Calculated properties

Within r²SCAN with HSE06 band edges, titanium incorporated on the calcium sublattice in CaF2 in Fm-3m (remark: less sure for a partly filled d or f shell; the host's gap may be too narrow; this method missed its lab check) is found to have a (+2/+1) defect level above the top of the valence band of 3.77 eV, a (+2/+1) defect level below the bottom of the conduction band of 5.67 eV, a (+1/0) defect level above the top of the valence band of 5.86 eV and a (+1/0) defect level below the bottom of the conduction band of 3.58 eV.
anatase-type TiO2 with Ti-site co-doping by 2 Ga and 2 Ta per 8 formula units (energetically most favorable arrangement found, stress-free cell (C2/m), referred to ideal anatase axes with a ≤ b, mechanically clamped single-domain response at 0 K) was studied in r²SCAN+rVV10 with PBEsol's Born charges and ε∞ (remark: this method missed its lab check), where its average static dielectric constant equals 30.2, its total (electronic + ionic) dielectric constant along a equals 36.4, its static relative permittivity along the b axis equals 35.1 and its zero-frequency relative permittivity for E ∥ c equals 19.0.
oxygen vacancy in low-density amorphous InGaZnO4 (5.24 g/cm³) (N = 168 atoms, sample 4) was studied in HSE06 (relaxed in HSE06) + transition-state theory with r²SCAN prefactors (remark: a learned potential made the glass; not checked against measurements), where its Arrhenius Ea of defect diffusivity D, charge +2, 100–400 °C equals 1.68 eV and its base-10 logarithm of the diffusivity prefactor D0 in cm²/s in the +2 charge state, 100–400 °C equals -2.8.
Within DFT-r2SCAN, nickel incorporated on the silicon sublattice in 3C-SiC (net spin moment: 0 μB for charge +2, 1 μB for charge +1) (remark: this method missed its lab check) is found to have a (+2/+1) defect level above the top of the valence band of 0.01 eV and a (+2/+1) defect level below the bottom of the conduction band of 1.71 eV.
Within DFT-PBEsol, decohesion at a (0001) layer of beryllium atoms substituting for cobalt in Co in P63/mmc (4.78 Be atoms/nm² (1 per 4 primitive in-plane cells), charge-neutral supercell, cleavage plane between atomic layers 1.98 Å apart, Be in the crystal prior to cleavage) is found to have a net Bader charge of beryllium of 1.29 e, a nearest Be–Co separation of 2.408 Å, a μ(Be) of 0.11 μ_B and a length increase ΔL perpendicular to the sheet of -0.05 Å.
The etch step *Ir + *OH + HF(g) → *Ir-F + H2O(g) (HF turning OH into H2O; once the site has reacted with 1 HF) on Ir(111), with a quarter layer of O in fcc hollows (2×2) (A = 1.02 nm² per surface cell) was studied in r²SCAN+rVV10, where its zero-point energy correction to the pre-reaction adsorption energy equals 0.06 eV and its zero-point energy correction to the reaction energy, from separated reactants to separated products equals -0.01 eV.
the transition state in the aqueous cleavage of the Ge-H bond of Ge(GeH3)3-H (a cluster model of germanium) by HF2⁻ (3 further explicit waters, etchant at 1 mol/L, direct path with no adduct; at this point: Ge-F forms, Ge-H breaks and H transfer) was studied in B3LYP-D4/C-PCM, where its Ge–H distance to the leaving group equals 1.960 Å, its magnitude of the imaginary vibrational frequency equals 484 cm^-1, its incipient Ge–F bond length equals 2.014 Å and its attack angle relative to the bond to the leaving group equals 177 degrees.
The reaction AsH3(g) → AsH2* + H* (dissociative adsorption) at the two atoms of one dimer (bare As and bare As) on clean InAs(001)-β2(2×4) (at a top dimer, A_cell = 2.96 nm²) was studied in transition-state theory on RPBE//r²SCAN+rVV10 (remark: r2SCAN+rVV10 missed its lab check on barriers; the saddle may be that of another motion), where its log10 of the reaction rate per free site in s⁻¹ from the gas at 1 Torr and 400 °C equals -5.2, its log10 of the reaction rate per free site in s⁻¹ from the gas at 1 Torr and 550 °C equals -3.6, its log10 of the reaction rate per free site in s⁻¹ from the gas at 1 Torr and 700 °C equals -2.5 and its log10 of the rate constant in s⁻¹ from an intermediate at 400 °C equals 3.1.
Within DFT-r2SCAN, gadolinium–silicon co-doped tetragonal HfO2 (P42/nmc), on 6.25% and 3.12% of cation sites respectively, with 1.56% of O sites vacant as compensation (zero stress, one Hf29Gd2SiO63 special quasirandom structure (SQS)) (remark: not checked against measurements; the tetragonal cell is distorted, and is tetragonal only on average) is found to have a min(apc, bpc, cpc) of 5.078 Å, a bpc (apc ≤ bpc ≤ cpc) of 5.126 Å and a longest pseudocubic axis of 5.203 Å.
Within optB88-vdW//r²SCAN+rVV10, the reaction N-H* + Hf(NO3)4 → N-Hf(NO3)3* + HNO3 on β-Si3N4(0001) surface terminated with 6.0 OH nm⁻² and 6.0 NH nm⁻² (slab cell with a surface area of 1.50 nm²) (remark: not checked against measurements; other bonds change too; the slab has a lower form) is found to have an energy change of reaction from isolated reactants to adsorbed products of -0.16 eV, a ΔE, separated reactants → separated products of 0.49 eV and a reaction energy for desorption of the gaseous product of 0.65 eV.
gaseous AlCl2(OMe)⁻ (doublet, anion of: dichloro(methoxo)aluminium) was studied in ωB97X-D3(BJ), where its ZPE equals 1.208 eV, its harmonic frequency of the softest vibrational mode equals 55 cm^-1 and its highest vibrational frequency in the harmonic approximation equals 3026 cm^-1.
the O impurity in a Σ7 [-111](321) symmetric tilt boundary of BCC W (interstitial solute, areal density 1.06 nm⁻²) was studied in PBEsol + Landauer transport (remark: the same calculation in r2SCAN missed its lab check on pure metals' clean boundaries; may not be converged), where its additional specific resistance due to the solute equals 0.070 fΩ m², its resistance-area product equals 1.18 fΩ m², its average reflection probability R equals 51.8 % and its G/A (Landauer) equals 0.4403 ×10¹⁵ S/m².
The reaction WF6 → WF5* + F* on bare molybdenum(110) (slab cell with a surface area of 1.12 nm²) was studied in rev-vdW-DF2//r²SCAN+rVV10 (remark: not checked against measurements), where its energy change of reaction from isolated reactants to adsorbed products equals -2.49 eV.
Within ωB97M-V//ωB97X-D3(BJ), the gas-phase reaction e + HfHCl → HfH + Cl⁺ + 2e (remark: not checked against measurements; spin-contaminated) is found to have a thermodynamic threshold (T = 0 K) of 18.18 eV.
the aqueous reaction HF + H8N4Si2 (SMILES N[Si]1(N)N[SiH2]N1) → SiF(NH2)2(NHSiH2NH2) (undissociated solutes at 1 mol L⁻¹ in pure water, no explicit solvent molecules) was studied in DLPNO-CCSD(T)/CBS//B3LYP-D4 plus ωB97M-V/SMD solvation (remark: checked against only a few measurements; the continuum hydrates HF too weakly), where its G(products) − G(reactants) at 25 °C equals -128.3 kJ/mol.
P on Si's site next to interstitial H in α-quartz SiO2 in P3221 (charge 0) was studied in DFT-r2SCAN (remark: such values missed their lab check), where its O 1s initial-state CLS (binding-energy scale, perfect-crystal reference) of one atom at a distance of 1.7 Å from the defect centre equals 0.19 eV, its initial-state O 1s BE shift vs. the perfect crystal (avg. of 2 atoms, 1.8 Å from defect center) equals 0.34 eV, its O 1s initial-state CLS (binding-energy scale, perfect-crystal reference) of one atom at a distance of 2.4 Å from the defect centre equals -0.37 eV, its initial-state Si 2p BE shift vs. the perfect crystal (avg. of 2 atoms, 2.7 Å from defect center) equals 0.11 eV, its O 1s initial-state CLS (binding-energy scale, perfect-crystal reference) of one atom at a distance of 2.7 Å from the defect centre equals 0.11 eV and its O 1s initial-state CLS (binding-energy scale, perfect-crystal reference) of one atom at a distance of 2.8 Å from the defect centre equals 0.06 eV.
Within r²SCAN+rVV10, the reaction Si-N + HF → Si-F + H-N of one molecule with one Si-N bond in amorphous Si4O5N2 (at one 1.71 Å bond picked as typical, with the attacked Si bonded to 1 O and 3 N, and the leaving N to 3 Si at angles of 113° and 119° to the bond) (remark: a learned potential made the glass) is found to have a ZPE correction to the energy of the reactant complex (relative to the isolated molecule and pristine glass) of 0.07 eV.
Si–N bond cleavage by HF together with H3O⁺ in the silicon nitride cluster model Si(NH2)2(OH)-NHSiH3 in aqueous solution (3 further explicit waters, etchant at 1 mol/L, its parts already together, a second alternative to the lowest path found, associative path) was studied in ωB97M-V/SMD//B3LYP-D4 (remark: this method missed its lab check; ωB97M-V's Si-N barriers are far below those from measured etch rates), where its maximum Gibbs energy rise from the reactants or any minimum to a later transition state at 25 °C equals 38.7 kJ/mol.
Within RPBE on r²SCAN geometries, substitutional molybdenum on an palladium site in a-Pd80Si20 (mean value over the sites sampled) (remark: not checked against measurements; a learned potential made the glass; the electronic state varies in some hops; only 2 sites gave a value; sites were chosen for an easy hop of the host's atom) is found to have an Em (hop into adjacent Pd vacancy) of 0.35 eV.
Within r²SCAN-D4/SMD//B3LYP-D4 with no outer waters, the aqueous conversion of [Cu(C3H6NO3)(H2O)4]⁺ (octahedral, doublet, ligand bound by 1 amine N and 1 carboxyl O, protonated at alcohol O) to [Cu(C3H6NO3)(H2O)3]⁺ (square pyramidal, doublet, ligand bound by 1 amine N and 1 carboxyl O, protonated at alcohol O) (balanced by liquid water; ligand, in any protonation state: L-serinate) (remark: not checked against measurements) is found to have a standard Gibbs free energy change at 25 °C of -0.6 kJ/mol.
Within transition-state theory on HSE06-D3(BJ)//r²SCAN+rVV10, the reaction C2H3O2* + H2 → AcOH + H* at a full inhibitor layer of acetic acid (bound by AcOH + OH* → C2H3O2* + H2O; 5.7 per nm²) on w-CoO(0001) with a bridging OH density of 5.7 × 10¹⁴ cm⁻² (Co native oxide model) (surface cell area 1.40 nm², p = 10 Pa) (remark: r2SCAN+rVV10 missed its lab check on layers' densities and losses; a higher saddle may lie on the way; the saddle may be that of another motion; the top comes before the co-reactant splits) is found to have a log10 of the net turnover frequency in s⁻¹ at 150 °C, neglecting competing reactions of -16.8, a log10 of the net turnover frequency in s⁻¹ at 250 °C, neglecting competing reactions of -12.1, a log10 of the net turnover frequency in s⁻¹ at 350 °C, neglecting competing reactions of -8.9 and a log10 of the net turnover frequency in s⁻¹ at 450 °C, neglecting competing reactions of -6.6.
The reaction aniline → NHPh* + H* (by N-H scission) on aminated (001) surface of monoclinic HfO2 with bridging NH2 and OH densities of 3.8 and 3.8 nm⁻², respectively (slab cell with a surface area of 1.06 nm²) was studied in r²SCAN+rVV10 (remark: the slab has a lower form), where its d(H–N) of the new bond in the product equals 1.02 Å and its d(N–Hf) of the new bond in the product equals 2.19 Å.
GaAs (F-43m) with Bi on 6.25% of the As sites (1.4×10²¹ cm⁻³) (periodic array of neutral dopants, at the undoped r2SCAN lattice, no spin-orbit coupling) was studied in TASK on r²SCAN geometries (remark: not checked against measurements), where its computed undoped host band gap equals 1.537 eV and its computed Eg between filled and empty bands (doped supercell, sampled k-points) equals 1.410 eV.
Within dielectric-dependent range-separated hybrid r²SCAN, Si adatom on free-standing monolayer 2H-MoTe2 (remark: the same atoms are lower as another defect; such values missed their lab check) is found to have a (+2/+1) defect level above the top of the valence band of 0.47 eV, a (+2/+1) defect level below the bottom of the conduction band of 1.43 eV, a defect level ε(+2/+1) with respect to the vacuum level of -4.92 eV, a (+1/0) defect level above the top of the valence band of 0.83 eV, a (+1/0) defect level below the bottom of the conduction band of 1.07 eV and a defect level ε(+1/0) with respect to the vacuum level of -4.56 eV.